Computed values

With DFT (PBEsol), we obtain for tetragonal magnesium tungsten oxide (#88) (remark: doubtful) a hole mass (harmonic mean over directions) of 1.802 m_e.
Calculations on CdHgC4N4Se2S2 (C2) with EV93 (remark: doubtful) yield a hole mass (harmonic mean over directions) of 2.684 m_e.
Calculations on trigonal AsGaSiTe (#156) with r2SCAN+D3(BJ) yield a hole mass (harmonic mean over directions) of 0.213 m_e.
Calculations on rhombohedral BiCsF6KRb (#146) with rMS-RPBEl (remark: doubtful) yield a hole mass (harmonic mean over directions) of 4.458 m_e.
Calculations on tetragonal B7N5P2 (#119) with DFT (r2SCAN) (remark: doubtful) yield a hole mass (harmonic mean over directions) of 0.411 m_e.
With DFT (r2SCAN), we obtain for monoclinic AlGa2InP3Sb (#6) a hole mass (harmonic mean over directions) of 0.206 m_e, a highest zone-centre vibration of the computed cell of 415.7 cm⁻¹ and an energy of mixing from Ga3AlSbP3 and In3AlSbP3 in the Pm structure of -7.869 meV/atom.
With DFT (r2SCAN), we obtain for monoclinic AlGaN6Y4 (#12) a hole mass (harmonic mean over directions) of 0.536 m_e and a highest zone-centre vibration of the computed cell of 619.8 cm⁻¹.
Calculations on monoclinic Ge4O9Sn (#5) with AM05 (remark: doubtful) yield a hole mass (harmonic mean over directions) of 3.583 m_e.
With r2SCAN+D3(BJ), we obtain for rhombohedral Ba2CaO8V2 (#166) (remark: doubtful) a hole mass (harmonic mean over directions) of 3.116 m_e.
With DFT (PBEsol), we obtain for CaZn3O4 (R-3m) (remark: doubtful) a hole mass (harmonic mean over directions) of 0.868 m_e.
Calculations on rhombohedral LaO2Rb (#160) with DFT (PBEsol) (remark: doubtful) yield a hole mass (harmonic mean over directions) of 2.785 m_e.
With TASK, we obtain for rhombohedral AlSiTe (#166) a hole mass (harmonic mean over directions) of 0.375 m_e.
With r2SCAN+D3(BJ), we obtain for monoclinic Cu3S2SeTaTe (#8) a hole mass (harmonic mean over directions) of 0.587 m_e.
With r2SCAN+D3(BJ), we obtain for rhombohedral Cd2Mg4S5Se (#160) a hole mass (harmonic mean over directions) of 0.670 m_e.
Calculations on Sr4OSe3 (R-3m) with r2SCAN+D3(BJ) yield a hole mass (harmonic mean over directions) of 0.520 m_e.
With optB88-vdW, we obtain for orthorhombic Ba3MgO4 (#47) a hole mass (harmonic mean over directions) of 0.868 m_e.